Calculated properties

According to r²SCAN, SrS2O7 in Pa-3 has a bulk modulus B$_{0}$ of 39 GPa.
At the r2SCAN+rVV10 level, CsLiAl$_{2}$Te$_{2}$S$_{2}$ in No. 12 shows a bulk modulus B$_{0}$ of 16 GPa.
According to r²SCAN, ordered Ba$_{0.875}$Ca$_{0.125}$O in No. 225 has a bulk modulus B$_{0}$ of 78 GPa.
At the r²SCAN level, Co$_{8}$Ir in No. 139 shows a bulk modulus B$_{0}$ of 213 GPa.
At the r²SCAN level, CsSc$_{2}$ThAsTe$_{3}$ in No. 164 shows a bulk modulus B$_{0}$ of 48 GPa.
According to r²SCAN, NbOs in No. 123 has a bulk modulus B$_{0}$ of 281 GPa.
According to r²SCAN, Mo$_{11}$Re$_{2}$Ge$_{2}$ in No. 139 has a bulk modulus B$_{0}$ of 262 GPa.
According to r²SCAN, Sc$_{6}$V$_{24}$C$_{25}$ in No. 12 has a bulk modulus B$_{0}$ of 216 GPa.
According to r²SCAN, Zn$_{5}$O$_{4}$F$_{2}$ in No. 58 has a bulk modulus B$_{0}$ of 143 GPa.
At the r²SCAN level, Ti$_{5}$Si$_{4}$ in No. 62 shows a bulk modulus B$_{0}$ of 150 GPa.
According to r²SCAN, BaTi$_{2}$AlO in No. 129 has a bulk modulus B$_{0}$ of 66 GPa.
At the r²SCAN level, TiW$_{4}$C$_{5}$ in No. 194 shows a bulk modulus B$_{0}$ of 374 GPa.
According to r2SCAN+rVV10, gamma-cuprous bromide has a bulk modulus B$_{0}$ of 54 GPa. As measured, it has a bulk modulus of 38.7 GPa.
At the r2SCAN+rVV10 level, Ba$_{3}$Sn$_{2}$(BO$_{3}$)$_{3}$Br in No. 20 shows a bulk modulus B$_{0}$ of 48 GPa.
At the r2SCAN+U level, Ca4Fe14O25 in R32 shows a bulk modulus B$_{0}$ of 162 GPa.
According to GGA-PBEsol, RbCuTe in No. 198 has a bulk modulus B$_{0}$ of 32 GPa.